Calculated properties

cubic C(100) grown on WC(10-10) was studied in r2SCAN+rVV10 (remark: this method missed its lab check), where its out-of-plane static dielectric constant of the film material (bulk value) equals 5.79 and its surface-normal component of the film material's bulk electronic dielectric tensor equals 5.79.
Within r2SCAN+rVV10, MgF2(100) grown on hexagonal Co(10-11) (remark: this method missed its lab check) is found to have an out-of-plane static dielectric constant of the film material (bulk value) of 5.29 and a surface-normal component of the film material's bulk electronic dielectric tensor of 1.96.